C8H20AsLiO4 (space group C2/c), under 3 GPa pressure by r²SCAN+D3(BJ) -> minimum optical phonon frequency ω_min at the Γ point (imaginary modes negative) 44.70 cm-1
AuIF6 (space group Fm-3m) by optB88-vdW -> minimum optical phonon frequency ω_min at the Γ point (imaginary modes negative) -39.70 cm-1
PbSi8C (space group R3m) by PET-OMat-S (machine-learned potential) -> minimum optical phonon frequency ω_min at the Γ point (imaginary modes negative) 24.51 cm-1
WSrF6 (space group Fm-3m) by PET-OMat-S (machine-learned potential) -> minimum optical phonon frequency ω_min at the Γ point (imaginary modes negative) 23.59 cm-1
C5H4N2O3S2 (space group P-1), under 1 GPa pressure by PET-MAD-S 1.6+D3(BJ) (machine-learned potential) -> minimum optical phonon frequency ω_min at the Γ point (imaginary modes negative) 69.13 cm-1
In3Al3Sb4As2 (space group P3m1) by PET-OMat-S (machine-learned potential) -> minimum optical phonon frequency ω_min at the Γ point (imaginary modes negative) 25.19 cm-1
Ti3Zr3VBi2 (space group P-62m) by PET-OMat-S (machine-learned potential) -> minimum optical phonon frequency ω_min at the Γ point (imaginary modes negative) 78.19 cm-1
magnesium niobate (MgNb2O6) (space group P-31m) by SevenNet-l3i5 (machine-learned potential) -> minimum optical phonon frequency ω_min at the Γ point (imaginary modes negative) -105.7 cm-1